First-principles data

Sc2NiAl8 [P4/mmm] by LDA → average DOS within approximately ±0.4 eV of the Fermi level 0.311 states/eV per atom
Y2SiGeO7 [P21/m, monoclinic] by r²SCAN+D3(BJ)-ATM (remark: doubtful) → directionally averaged hole effective mass (harmonic mean) 4.239 m₀
Ga3BP4 [R3m, rhombohedral] by PET-OMat-S (machine-learned potential) → Hill shear modulus 56.16 GPa, E_VRH 138.7 GPa, elastic tensor component C11 161.2 GPa, elastic tensor component C12 49.89 GPa, elastic tensor component C13 39.90 GPa, elastic tensor component C33 206.6 GPa
CaPtPb2O6 [Cmmm], +4.5% uniaxial strain along [100] by MS-B86bl → total energy per atom referenced to zero strain 13.37 meV per atom, uniaxial tensile stress (negative in compression) 6.699 GPa
Zn2P [Fm-3m, cubic] by HSE06 → heat of formation 0.1 eV/atom
pyrochlore Cd2Sb2O7 by HSE06 → calculated direct band gap 2.380 eV
Mn2CrSn [F-43m, cubic] by r2SCAN (remark: without LO-TO splitting) → maximum zone-center phonon frequency (no LO-TO splitting) 210 1/cm
SrVF6 [R-3m, rhombohedral] by WC (remark: doubtful: it includes the strain energy of another functional's geometry) → heat of formation -3.2 eV/atom